[r2SCAN+rVV10] CsSmSe4 (P4/nbm, tetragonal): density ρ = 5.54 g cm⁻³, E_compound − E_competing phases = -13 meV/atom